Computed values

CuSiN₂ [I4̄2d], under 2.5 GPa pressure
functional: LDA
magnetization M: 0.1 μB per atom

Sc<sub>4</sub>AlN<sub>5</sub> [C2/m]
functional: PBE
G<sub>H</sub>: 148.1 GPa
E<sub>VRH</sub>: 357.3 GPa
Poisson's ratio (Hill): 0.206
longitudinal sound velocity v<sub>l</sub> (polycrystalline): 9.755 km/s
shear sound speed (polycrystalline): 5.933 km/s

PbCdSe<sub>2</sub> [Pmn2<sub>1</sub>]
functional: PET-MAD-S 1.6 (machine-learned potential)
B<sub>0</sub>: 19 GPa

CrFeB8 [P2/m], -1.2% biaxial strain in the (001) plane
functional: PBEsol
longest B–X distance (X = first-shell neighbor): 2.213 Å
strain component in the direction normal to (001): 0.309 %

NbVC<sub>2</sub> [P4/mmm]
functional: MACE-MPA-0 (machine-learned potential)
E<sub>form</sub>: -0.5 eV per atom

Zr<sub>2</sub>GeSiS<sub>2</sub> [P-4m2], +1.6% biaxial (001) strain at constant perpendicular cell length
functional: PET-OMat-S (machine-learned potential)
elastic strain energy: 8.110 meV per atom
half-trace of the in-plane stress tensor (compression negative): 4.540 GPa

Sn<sub>2</sub>LaTaO<sub>6</sub> [C2/m]
functional: MACE-MPA-0+D3(BJ) (machine-learned potential)
remark: without LO-TO splitting
highest-frequency Γ mode without LO–TO splitting: 750 cm⁻¹

Al7PAs5Sb [R3m]
functional: HSE03
calculated energy band gap: 0.8 eV

BaTaO<sub>3</sub> [Pm-3m]
functional: PBEsol
remark: without LO-TO splitting
highest-frequency Γ mode without LO–TO splitting: 563 cm⁻¹

Zn2HfZrO6 [P4/mmm]
functional: PBE
softest optical mode frequency at q = 0 (negative if unstable): -295.6 cm⁻¹

scandium aluminate [R3c]
functional: HSE06
calculated energy band gap: 6.7 eV

Li<sub>2</sub>PbHfSe<sub>4</sub> [Pmm2], pressurized to 1 GPa
functional: GW (G0W0 from PBE)
calculated energy band gap: 1.0 eV